Simulation summary

We ran PET-MAD-S 1.6 (machine-learned potential) on MgCdGe2O6 (space group R3, rhombohedral) (remark: without LO-TO splitting) and found that its highest Γ-point phonon frequency is 706 cm^-1.

We ran MACE-MPA-0 (machine-learned potential) on Ce3InO (space group Pm-3m, cubic) (remark: without LO-TO splitting) and found that its highest Γ-point phonon frequency is 332 cm^-1.

When CrFeZnGa (space group P4mm) is calculated with SevenNet-0 (machine-learned potential) (remark: without LO-TO splitting), the highest Γ-point phonon frequency is 196 cm^-1.

When Hg4S3Se (space group P3m1) is calculated with Stillinger-Weber (force field) (remark: without LO-TO splitting), the highest Γ-point phonon frequency is 346 cm^-1.